At the DFT (r2SCAN) level, Mg2ZnSe2S (Cmc21) shows a spontaneous polarisation of 52.8 μC cm⁻², an upper-bound estimate of the polarization reversal barrier E_b of 90.8 meV atom⁻¹, an upper bound on the polar well depth of 90.8 meV atom⁻¹, an upper bound on the ideal switching field of 23.0 MV/cm and an energy of the nonpolar reference structure relative to the polar phase of 90.8 meV atom⁻¹.

According to r2SCAN+rVV10, MoW₃Se₄S₄ (P6̄m2, no. 187) has a spontaneous polarisation of 0.0 μC cm⁻².

According to DFT (r2SCAN), CsB3H8 (Cmcm) has a spontaneous polarisation of 0.0 μC cm⁻².

At the r2SCAN+rVV10 level, ScYBa₂Te₅ (Cmc2₁, no. 36) shows a spontaneous polarisation of 24.3 μC cm⁻², an upper-bound estimate of the polarization reversal barrier E_b of 57.3 meV atom⁻¹, an upper bound on the polar well depth of 57.3 meV atom⁻¹, an upper bound on the ideal switching field of 44.3 MV/cm and an energy of the nonpolar reference structure relative to the polar phase of 57.3 meV atom⁻¹.

According to r2SCAN+U, Bi2CuFeO6 (R3) has a spontaneous polarisation of 88.6 μC cm⁻², an upper-bound estimate of the polarization reversal barrier E_b of 52.0 meV atom⁻¹, an upper bound on the polar well depth of 25.5 meV atom⁻¹, an upper bound on the ideal switching field of 23.0 MV/cm and an energy of the nonpolar reference structure relative to the polar phase of 25.5 meV atom⁻¹.

According to r2SCAN+rVV10, SmK₂P₂S₇ (C2, no. 5) (remark: 4f levels left out) has a spontaneous polarisation of 7.5 μC cm⁻², an upper-bound estimate of the polarization reversal barrier E_b of 8.4 meV atom⁻¹, an upper bound on the polar well depth of 8.4 meV atom⁻¹, an upper bound on the ideal switching field of 10.6 MV/cm and an energy of the nonpolar reference structure relative to the polar phase of 8.4 meV atom⁻¹.

According to r2SCAN+rVV10, zirconium(IV) chloride (ZrCl₄) (Pca2₁, no. 29) has a spontaneous polarisation of 0.0 μC cm⁻², an upper-bound estimate of the polarization reversal barrier E_b of 3.0 meV atom⁻¹, an upper bound on the polar well depth of 3.0 meV atom⁻¹ and an energy of the nonpolar reference structure relative to the polar phase of 3.0 meV atom⁻¹.

At the r2SCAN+rVV10 level, potassium tetrabromozincate (K₂ZnBr₄) (P2₁, no. 4) shows a spontaneous polarisation of 4.5 μC cm⁻², an upper-bound estimate of the polarization reversal barrier E_b of 0.9 meV atom⁻¹, an upper bound on the polar well depth of 0.9 meV atom⁻¹, an upper bound on the ideal switching field of 1.6 MV/cm and an energy of the nonpolar reference structure relative to the polar phase of 0.9 meV atom⁻¹.

At the DFT (r2SCAN) level, ferroelectric tin hypothiodiphosphate shows a spontaneous polarisation of 35.2 μC cm⁻², an upper-bound estimate of the polarization reversal barrier E_b of 14.3 meV atom⁻¹, an upper bound on the polar well depth of 6.5 meV atom⁻¹, an upper bound on the ideal switching field of 9.8 MV/cm and an energy of the nonpolar reference structure relative to the polar phase of 6.5 meV atom⁻¹. As measured, Sn2P2S6 (Pc) has a spontaneous polarisation of 15 μC/cm² (298 K).

At the DFT (r2SCAN) level, Zr₆O₁₁ (Pmm2, no. 25) shows a spontaneous polarisation of 3.7 μC cm⁻², an upper-bound estimate of the polarization reversal barrier E_b of 29.7 meV atom⁻¹, an upper bound on the polar well depth of 29.7 meV atom⁻¹, an upper bound on the ideal switching field of 201 MV/cm and an energy of the nonpolar reference structure relative to the polar phase of 29.7 meV atom⁻¹.

At the DFT (r2SCAN) level, Ta₂LaSrO₃N₃ (P1, no. 1) shows a spontaneous polarisation of 47.9 μC cm⁻², an upper-bound estimate of the polarization reversal barrier E_b of 8.2 meV atom⁻¹, an upper bound on the polar well depth of 8.2 meV atom⁻¹, an upper bound on the ideal switching field of 3.2 MV/cm and an energy of the nonpolar reference structure relative to the polar phase of 8.2 meV atom⁻¹.

According to r2SCAN+rVV10, Cd₂HgSe₂S (Cmc2₁, no. 36) has a spontaneous polarisation of 50.2 μC cm⁻², an upper-bound estimate of the polarization reversal barrier E_b of 88.3 meV atom⁻¹, an upper bound on the polar well depth of 88.3 meV atom⁻¹, an upper bound on the ideal switching field of 20.1 MV/cm and an energy of the nonpolar reference structure relative to the polar phase of 88.3 meV atom⁻¹.

According to DFT (r2SCAN), wurtzite GaN (P63mc) has a spontaneous polarisation of 134 μC cm⁻², an upper-bound estimate of the polarization reversal barrier E_b of 249 meV atom⁻¹, an upper bound on the polar well depth of 249 meV atom⁻¹, an upper bound on the ideal switching field of 42.9 MV/cm and an energy of the nonpolar reference structure relative to the polar phase of 249 meV atom⁻¹.

At the DFT (r2SCAN) level, monoclinic calcium pyroniobate shows a spontaneous polarisation of 20.7 μC cm⁻², an upper-bound estimate of the polarization reversal barrier E_b of 12.7 meV atom⁻¹, an upper bound on the polar well depth of 12.7 meV atom⁻¹, an upper bound on the ideal switching field of 19.2 MV/cm and an energy of the nonpolar reference structure relative to the polar phase of 12.7 meV atom⁻¹.

At the r2SCAN+U level, VAlSc₂O₆ (R3, no. 146) shows a spontaneous polarisation of 86.3 μC cm⁻² and an upper-bound estimate of the polarization reversal barrier E_b of 88.9 meV atom⁻¹.

According to r2SCAN+U, SnMnMg₂O₆ (R3, no. 146) has a spontaneous polarisation of 70.9 μC cm⁻², an upper-bound estimate of the polarization reversal barrier E_b of 89.8 meV atom⁻¹, an upper bound on the polar well depth of 38.8 meV atom⁻¹, an upper bound on the ideal switching field of 58.6 MV/cm and an energy of the nonpolar reference structure relative to the polar phase of 38.8 meV atom⁻¹.